[HSE06+D3] ilmenite-type TiSnO3: calculated lowest direct bandgap = 2.21 eV, theoretical density = 4.88 g/cc, energy relative to the most stable decomposition products = 44 meV/atom